First-principles data

α-Al₂O₃, Be-on-Al substitution (Be_Al), charge +1, spin 1, about C1 symmetry, nucleus: Al with 6 O at 1.83 to 1.99 Å, 1.87 Å from the atom with the most spin / r2SCAN on HSE06 geometries (remark: the isotropic part lacks core polarization) / isotropic hyperfine parameter a for ²⁷Al -12.3 MHz / axial part b of the aluminum-27 hyperfine interaction (A∥ = A_iso + 2b) 0.53 MHz
AlN, Li–Ca defect pair (Li_Al–Ca_Al), charge 0, spin 1/2, about C1 symmetry, nucleus: Al with 4 N at 1.84 to 1.96 Å, 2.79 Å from the atom with the most spin / HSE06 hybrid DFT (remark: the isotropic part lacks core polarization) / isotropic hyperfine parameter a for ²⁷Al -6.28 MHz / axial part b of the aluminum-27 hyperfine interaction (A∥ = A_iso + 2b) 2.02 MHz